Simulation summary

Task: estimate the r2SCAN result for the 193Ir Mössbauer resonance in tetragonal Ti₃Co₂Ir (P4/mmm, #123).
Answer: isomer shift against Ir metal (Ir) 1.39 mm/s

Q: What does r²SCAN+rVV10 give for monoclinic Rb₂PbPuSe₄ (P2/m, #10)?
A: The mean electron effective mass is 8.30 m_e.

Q: What does r2SCAN give for rhombohedral Sr₂Cu₅Au₁₂ (R3̄m, #166)?
A: The states at Fermi level with spin-orbit coupling is 0.29 per eV per atom.

Q: What does r²SCAN+rVV10 give for tetragonal Cs₃Ge₂Br₇ (I4/mmm, #139)?
A: The mean Bader charge (Cs) is 0.86 e, the mean Bader charge (Ge) is 0.99 e and the mean Bader charge (Br) is -0.65 e.